formula  system  method  remark  result
amorphous In-Ga oxide (In:Ga = 3:1)  O atom (bonded to 3 In and 1 Ga; 3.88 Å from the defect) at interstitial H (charge -1; as H on metal; nearest metals Ga at 1.7 Å, In at 2.0 Å, Ga at 2.6 Å, In at 3.6 Å and Ga at 3.7 Å)  HSE06 on r2SCAN geometries  such values missed their lab check; a learned potential made the glass; usually not the lowest form at this charge  C_Q(¹⁷O) 2.62 MHz
amorphous In-Ga oxide (In:Ga = 1:2)  O atom (bonded to 1 In and 2 Ga; 3.20 Å from the defect) at an O vacancy (charge 0; the missing O was bonded to 3 Ga; nearest metals Ga at 1.6 Å, Ga at 1.7 Å, Ga at 2.3 Å, Ga at 2.9 Å and Ga at 3.1 Å)  HSE06 on r2SCAN geometries  such values missed their lab check; a learned potential made the glass  C_Q(¹⁷O) 4.56 MHz
amorphous InGaZnO_x (In/Ga/Zn molar ratio 3/1/1)  O atom (bonded to 2 In and 1 Zn; 3.32 Å from the defect) at an O vacancy with one H 2.2 Å away (charge -1; as H on metal; the missing O was bonded to 2 In and 1 Zn; the metals nearest to the vacant site are In at 1.6 Å, Zn at 1.7 Å, In at 2.4 Å, Ga at 3.3 Å and In at 3.5 Å)  LAK on r2SCAN geometries  such values missed their lab check; a learned potential made the glass; it may ionize in a larger cell; metals trap two of the electrons, and in HSE06 such forms are almost never as stable as charge +1  C_Q(¹⁷O) 4.86 MHz
amorphous InGaZnO_x (In/Ga/Zn molar ratio 3/2/1)  O atom (bonded to 1 In, 1 Ga and 1 Zn; 3.44 Å from the defect) at an O vacancy holding one H (charge -1; as H on metal; the missing O was bonded to 2 In, 1 Ga and 1 Zn; nearest metals Ga at 2.1 Å, In at 2.1 Å, Zn at 2.5 Å, In at 2.5 Å and In at 3.6 Å)  LAK on r2SCAN geometries  such values missed their lab check; a learned potential made the glass; metals trap two of the electrons, and in HSE06 such forms are almost never as stable as charge +1; includes a lasting rearrangement of the glass  C_Q(¹⁷O) 4.90 MHz
a-InGaZnO4 obtained at a quenching rate of 3 K ps⁻¹  O atom (bonded to 2 In and 2 Ga at 1.92 to 2.37 Å), defect-free, quenched sample 6  r2SCAN  such values missed their lab check; a learned potential made the glass  C_Q(¹⁷O) -2.16 MHz; η (EFG) 0.26
amorphous InGaZnO_x (In/Ga/Zn molar ratio 5/1/6)  O atom (bonded to 1 In and 3 Zn; 3.35 Å from the defect) at an O vacancy with one H 2.1 Å away (charge -1; as H on metal; the missing O was bonded to 2 In and 2 Zn; the metals nearest to the vacant site are In at 1.4 Å, Zn at 2.2 Å, Zn at 2.6 Å, Zn at 2.7 Å and In at 2.7 Å)  LAK on r2SCAN geometries  such values missed their lab check; a learned potential made the glass; the structure isn't a minimum in HSE06; it may ionize in a larger cell; metals trap two of the electrons, and in HSE06 such forms are almost never as stable as charge +1  C_Q(¹⁷O) 1.34 MHz
amorphous In-Ga-Zn oxide (In:Ga:Zn = 2:3:1)  O atom (bonded to 2 In and 1 Ga; 3.11 Å from the defect) at an O vacancy holding one H (charge -1; as H on metal; the missing O was bonded to 1 In and 2 Ga; nearest metals In at 1.8 Å, Ga at 1.8 Å, Ga at 2.4 Å, Zn at 2.8 Å and In at 2.9 Å)  r2SCAN  such values missed their lab check; a learned potential made the glass; metals trap two of the electrons, and in HSE06 such forms are almost never as stable as charge +1  C_Q(¹⁷O) 5.06 MHz; η (EFG) 0.14
amorphous In-Ga-Zn oxide (In:Ga:Zn = 1:4:1)  O atom (bonded to 2 Ga and 1 Zn at 1.83 to 1.88 Å), defect-free, quenched sample 4  r2SCAN  such values missed their lab check; a learned potential made the glass  C_Q(¹⁷O) 4.88 MHz; η (EFG) 0.45
Ga-Zn-O in the amorphous phase (Ga:Zn at. ratio 5:1)  O atom (bonded to 2 Ga and 1 Zn; 2.07 Å from the defect) at an O vacancy (charge +2; the missing O was bonded to 3 Ga; nearest metals Ga at 1.5 Å, Ga at 2.0 Å, Ga at 2.8 Å, Ga at 3.0 Å and Ga at 3.4 Å)  LAK on r2SCAN geometries  such values missed their lab check; a learned potential made the glass  C_Q(¹⁷O) 6.05 MHz
In-Ga-O in the amorphous phase (In:Ga at. ratio 1:5)  O atom (bonded to 1 In and 2 Ga; 3.20 Å from the defect) at interstitial H (charge -1; as a hydroxyl; nearest metals Ga at 2.4 Å, In at 2.6 Å, Ga at 2.7 Å, Ga at 2.9 Å and Ga at 2.9 Å)  HSE06 on r2SCAN geometries  such values missed their lab check; a learned potential made the glass; metals trap two of the electrons, and in HSE06 such forms are almost never as stable as charge +1  C_Q(¹⁷O) 5.22 MHz
In-Ga-O in the amorphous phase (In:Ga at. ratio 2:1)  O atom (bonded to 3 In; 2.33 Å from the defect) at an O vacancy (charge +2; the missing O was bonded to 3 In and 1 Ga; nearest metals In at 2.4 Å, Ga at 2.5 Å, In at 2.5 Å, In at 2.6 Å and Ga at 3.3 Å)  HSE06 on r2SCAN geometries  such values missed their lab check; a learned potential made the glass; includes a lasting rearrangement of the glass  C_Q(¹⁷O) 6.98 MHz
Ga-Zn-O in the amorphous phase (Ga:Zn at. ratio 1:2)  O atom (bonded to 1 Ga and 3 Zn; 3.22 Å from the defect) at an O vacancy with one H 2.1 Å away (charge +1; as H on metal; the missing O was bonded to 3 Ga; the metals nearest to the vacant site are Ga at 1.9 Å, Ga at 2.2 Å, Ga at 2.4 Å, Zn at 2.6 Å and Zn at 2.7 Å)  HSE06 on r2SCAN geometries  such values missed their lab check; a learned potential made the glass  C_Q(¹⁷O) 3.65 MHz